Calculated properties

1. the reaction Co(EtCp)* + H* → Co* + EtCpH* on Al/Co-terminated CoAl(110), EtCpH: 1-ethylcyclopentadiene: rev-vdW-DF2 (remark: the saddle is only one stage's, and another may be higher; DFT didn't follow the whole path) Co-C distance in the transition state (breaking bond) 2.60 Å, C-H distance in the transition state (forming bond) 1.11 Å, magnitude of the transition state's imaginary frequency (rigid slab) 89 cm-1, net Bader charge on the adsorbate in the transition state -1.22 e, zero-point correction to the forward barrier 0.06 eV